{"compound": "HfOs2Al2", "space_group": "I4/mmm", "method": "r2SCAN", "magnetic moment per atom [μ_B/atom]": 0.00}